* MeSH adsorbed on fluorinated monoclinic HfO2(-111), with 18.3 F per nm², coverage 0.76 per nm², intact: r2SCAN+rVV10 (remark: the surface is metastable, as it has a lower form; a bond of the surface opens) shortest bond from adsorbate S to surface Hf 2.92 angstrom, largest change in S-C bond length on adsorption 0.003 angstrom, largest change in C-H bond length on adsorption -0.002 angstrom, largest change in S-H bond length on adsorption 0.001 angstrom